First-principles data

Within r²SCAN, Mg on Hf's site next to S on O's site in monoclinic HfO2 (P21/c) (charge +4, at a 3-fold site of O, C1 symmetry, atom: the defect's S, with 3 O, 1 Mg and 4 Hf as neighbours) is found to have a largest eigenvalue of the on-site force-constant matrix (all other atoms held fixed) of 53.7 eV/Å², an on-site force constant along the intermediate principal axis (all other atoms fixed) of 44.2 eV/Å² and an on-site force constant along the softest direction (all other atoms fixed) of 35.3 eV/Å².

NH2O⁻ attack on Si(OSiH3)2(SiH3)–H (molecular model of native silicon oxide) in water with rupture of the Si–H bond (3 extra explicit H2O, [etchant] = 1 M, associative pathway) was studied in B3LYP-D4/C-PCM (remark: this method missed its lab check), where its Gibbs energy change at 25 °C on going from the structure at the foot of the ωB97M-V barrier to the one at its top equals 47.6 kJ mol⁻¹.

A vacancy of Zn next to interstitial H in ZnTe (F-43m) (charge -1, C3v symmetry, local vibrational mode: the highest of 2, mainly a stretch of Te-H) was studied in r²SCAN, where its anharmonic fundamental wavenumber without mode coupling equals 1905 cm^-1, its anharmonic first-overtone frequency equals 3697 cm^-1, its ν_anh(0→1) with D replacing H equals 1376 cm^-1, its anharmonic H/D frequency ratio equals 1.385 and its relative anharmonic shift from the harmonic wavenumber equals -5.3 %.

Within r2SCAN+rVV10, XeF2 adsorption on GaN(0001) covered by NH2 on 0.75 and NH3 on 0.25 of the top Ga atoms (non-dissociative adsorption, θ = 0.95 nm⁻²) (remark: the slab has an unscreened polarization field; at best metastable, as a reacted form is lower in r2SCAN+rVV10) is found to have an adsorbate charge state from Bader charge analysis (net charge, electron gain negative) of -0.02 e and a vacuum level shift ΔE_vac due to adsorption of 0.03 eV.

tetragonal MoSi2 (I4/mmm, No. 139) (no deviation from stoichiometry) was studied in r2SCAN + transition-state theory with r2SCAN vibrations (remark: this method missed its lab check on diffusion in compounds; uses lower magnetic states in which it wasn't relaxed; may not be converged with the cell's size; a lower path may exist), where its Arrhenius activation energy of the basal-plane mass-transport diffusion coefficient of complete formula units (not a tracer coefficient) at 300 °C equals 6.97 eV, its log10[D_f.u. (cm² s⁻¹)] for net mass transport, not tracer diffusion, at 100 °C, ⊥ c equals -92.5, its log10[D_f.u. (cm² s⁻¹)] for net mass transport, not tracer diffusion, at 300 °C, ⊥ c equals -59.7, its log10[D_f.u. (cm² s⁻¹)] for net mass transport, not tracer diffusion, at 400 °C, ⊥ c equals -50.6, its frequency factor for net diffusion of entire formula units perpendicular to the c axis (not tracer diffusion) equals 40 cm²/s and its activation volume of the effective mass-transport diffusion coefficient of complete formula units, non-tracer, ⊥ c equals 1.25 atomic volumes.

An O atom (bonded to 2 In and 2 Zn; 2.84 Å from the defect) at an O vacancy holding two H (charge +2; as one H on metal and a hydroxyl; the missing O was bonded to 2 In, 1 Ga and 1 Zn; nearest metals In at 2.2 Å, Zn at 2.2 Å, In at 2.3 Å, Ga at 2.3 Å and In at 3.4 Å) in amorphous In-Ga-Zn oxide (In:Ga:Zn = 5:1:3) was studied in r²SCAN (remark: such values missed their lab check; a learned potential made the glass; the sign means little, as η is near 1), where its ¹⁷O quadrupole coupling C_Q (eQV_zz/h) equals -2.36 MHz and its η (EFG) equals 0.98.

Within r2SCAN on HSE06 geometries, a scandium–vacancy defect pair (Sc_{Al}–Vac_{N}) in 2H-AlN (charge -2, spin 1/2, about C1 symmetry, nucleus: Sc with 3 N at 2.13 to 2.18 Å, part of the defect and with the most spin) (remark: transition-metal guests' couplings missed their lab check; the orbital term is left out, and may be large) is found to have a scandium-45 isotropic hyperfine constant of 79.8 MHz and a b(⁴⁵Sc) (where A_∥ = a + 2b) of 28.5 MHz.

The reaction Ga* + 3 HCl(g) + 2 THF(g) → Ga vacancy holding 3 H + GaCl3(THF)2(g) at a top Ga atom (originally bonded to 3 O) on clean β-Ga2O3(010) (surface unit cell of 1.37 nm²) was studied in RPBE//r2SCAN+rVV10 (remark: not checked against measurements; the surface is metastable, as it has a lower form), where its overall reaction energy per removed atom equals -4.50 eV.

The reaction Si-N + HCl → Si-Cl + H-N of one molecule with one Si-N bond in Si46N32C26H28 model of a-SiCN:H at 21 at% H (attack at Si bearing 2 N and 2 C, one 1.73 Å bond chosen as representative, leaving N attached to 3 Si with its other bonds 121° and 122° from it) was studied in r2SCAN on r2SCAN+rVV10 geometries (remark: not checked against measurements; the glass is a bond-switching model; this glass's gap and easiest reactions may be those of defects), where its encounter complex energy relative to the infinitely separated molecule and glass equals 1.29 eV.

Within PBEsol ΔSCF on r2SCAN+rVV10 geometries, a C atom (bonded to H, 2 C and Pt) of intact adsorbed Pt(MeCp)Me3 on (2×2)-O/Ru(0001) (0.25 ML, hcp hollow) (adsorbed at an areal density of 0.99/nm²) (remark: its lab check passed, but had no case like this; partly dissociated, with a bond stretched by over 18%) is found to have a C 1s BE (vs. E_F, one-point calibration to experiment) of 283.76 eV.

a shorted metal-ferroelectric-metal structure of Pca2_1 Hf0.5Zr0.5O2(001) with W(110) as top and bottom electrodes (8 cation planes thick, ordered alloy, bcc W strained to the oxide's in-plane lattice, abrupt single-domain model, P relative to fluorite (cubic), polarization up, one extra O atom between cation planes 7 and 8 from the bottom, 79 Å² per O, neutral, plane index counted from the interface the polarization points away from) was studied in r2SCAN+rVV10 (remark: not checked against measurements), where its local band energy relative to E_F in cation plane 7, with the defect minus without equals 0.15 eV and its local band energy relative to E_F in cation plane 8, with the defect minus without equals -0.17 eV.

Within RPBE//r2SCAN+rVV10, the etch step *MoF5 + *F → MoF6(g) (the Mo is an adatom, and takes F from the terrace) on Mo(110) with its terrace covered by 8.0 F per nm² (surface unit cell of 1.12 nm²) (remark: not checked against measurements; the product is barely a minimum) is found to have a ΔE_rxn (to adsorbed products) of 1.38 eV and an E_des(product) of 0.78 eV.

Within RPBE on r2SCAN geometries, vacancy-mediated silicon diffusion in hexagonal MoC (P-6m2, No. 187) (occupying the Mo lattice site, associated with a missing Mo atom) (remark: the same calculation in r2SCAN missed its lab check) is found to have an activation energy of diffusion at a fixed vacancy concentration of 1.96 eV.

N at the O site near the Al0.25Ga0.75N(0001) interface with Al2O3 on top (1.1 Å deep in a-Al2O3 on N-face Al0.25Ga0.75N (000-1), interface 2, 3 Al neighbours) was studied in HSE06 (remark: one site in one model), where its net spin magnetic moment in charge state +1 equals 0.00 μB, its shortest interatomic distance from the N atom to a bonded neighbor, N, charge state +1 equals 1.594 Å and its IAO charge on the nitrogen atom (q = +1) equals -0.73 e.

Within HSE06, Hf on Ge's site in α-quartz GeO2 (P3121) (charge +1, spin 1/2, about C1 symmetry, nucleus: Ge with 4 O at 1.73 to 1.76 Å, 3.59 Å from the atom with the most spin) (remark: the isotropic part lacks core polarization) is found to have an isotropic ⁷³Ge hyperfine constant of 1.26 MHz and a ⁷³Ge anisotropic hf coupling A_aniso (A∥ = A_iso + 2A_aniso) of -0.06 MHz.

anatase TiO2 with 4 Mg for Ti and 8 Sb for Ti in 12 formula units (lowest arrangement found, stress-free, space group Cm, the ideal anatase cell's axes a ≤ b, single domain at 0 K and fixed strain) was studied in r2SCAN+rVV10 with PBEsol's Born charges and ε∞ (remark: this method missed its lab check), where its average static dielectric constant equals 8.96, its static dielectric tensor component ε_aa equals 9.47, its static dielectric constant along b equals 9.23 and its static ε_r along c equals 8.16.